First-principles data

Within r2SCAN+rVV10, monolayer PtSe2 on Zn(10-10) is found to have a change of vacuum level on adding the sheet of 0.428 eV.